crystal; symmetry; system; method; remark; ionisation energy [eV]; lab value
GeO (010) surface; P212121; -; DFT-r2SCAN; -; 5.56; -
marcasite-type RuTe2; Pnnm; (101) surface; DFT-r2SCAN; -; 4.82; -
ZrS3 (001) surface; P21/m; -; r²SCAN+D4; -; 6.30; -
NaLaPdO3 (001) surface; C2/m; -; DFT-r2SCAN; -; 3.69; -
Na2CN2; C2/m; (010) surface; r²SCAN+rVV10; -; 4.61; -
NaAlTe2 (110) surface; I4/mcm; -; r²SCAN+rVV10; -; 4.11; -
tetragonal BaO2 (001) surface; I4/mmm; -; DFT-r2SCAN; -; 4.59; -
wolframite-type MnMoO4 (010) surface; -; -; r²SCAN+U+rVV10; -; 6.00; -
ScSbO4; P2/c; (11-1) surface; DFT-r2SCAN; -; 7.35; -
BaSiN2 (010) surface; Cmce; -; DFT-r2SCAN; -; 1.66; -
ordered Ga0.2Al0.8Sb (11-20) surface; R3m; -; r²SCAN+rVV10; -; 5.01; -
Mg4Sb2O9 (011) surface; P-1; -; DFT-r2SCAN; -; 5.66; -
ordered In0.5Ga0.5N (102) surface; I-42d; -; r²SCAN+rVV10; -; 5.61; -
Ni2GeO4 (100) surface; Fd-3m; -; DFT-r2SCAN; -; 6.51; -
MgCdZn2Te4; I-42m; (102) surface; DFT-r2SCAN; -; 5.62; -
zircon-type HoPO4 (100) surface; -; -; DFT-r2SCAN; 4f levels left out; 7.61; -
Y2Si3O3N4 (201) surface; P21; -; DFT-r2SCAN; -; 5.65; -
SrCuBi; P63/mmc; (11-24) surface; r²SCAN+rVV10; -; 3.59; -
CaF2 (011) surface; Pnma; -; DFT-r2SCAN; -; 8.36; CaF2 (Fm-3m): ionisation energy = 11.96 eV (printed as work function, Fermi energy plus half the gap)
RbFe2P2; I4/mmm; (001) surface; DFT-r2SCAN; -; 1.01; -
hexagonal Bi2Ge2Te5 (0001) surface; P-3m1; -; r²SCAN+D4; -; 5.17; -
CaSnTeO6; P312; (0001) surface; r²SCAN+rVV10; -; 5.64; -
ScVO4; Cmcm; (112) surface; r²SCAN+U; -; 7.57; -
CuGaTeS (010) surface; Cc; -; DFT-r2SCAN; -; 5.18; -
Fe2B2O5 (10-2) surface; P-1; -; r²SCAN+U; -; 4.83; -
Hg3TeSe2 (130) surface; Imm2; -; DFT-r2SCAN; -; 5.34; -
hexagonal Na2CO3 (10-11) surface; -; -; r²SCAN+rVV10; -; 4.78; -
Cu4SiP8 (100) surface; I41/a; -; r²SCAN+rVV10; -; 4.83; -
CsSnTeSe2 (001) surface; P-1; -; r²SCAN+rVV10; -; 4.65; -
Cu2CdO4 (211) surface; I41/a; -; DFT-r2SCAN; -; 6.16; -
K2AgVSe4 (001) surface; Fddd; -; r²SCAN+rVV10; -; 4.65; -
Cd3Al2Ge3O12 garnet (110) surface; -; -; r²SCAN+rVV10; -; 6.71; -